compound; system; theory; remark; O K-edge σ_abs at peak 1 of 4 [Mb]; O K-edge absorption cross section at the 2nd of 4 peaks [Mb]; O K-edge XANES peak cross-section (peak 3 of 4) [Mb]; σ_abs at the 4th of 4 O K-edge maxima [Mb]
InGaZnO4 (amorphous); O atom (neighbours Ga at 1.89 Å (which has 4 O), Zn at 2.04 Å (4 O), In at 2.19 Å (5 O), In at 2.36 Å (6 O)), defect-free, melt-quenched sample 1, broadened by 1 eV, energy scale aligned to the experimental peak of ZnO; r2SCAN with half a core hole; "not checked against measurements; a learned potential made the glass"; 1.06; 1.16; 1.15; 0.41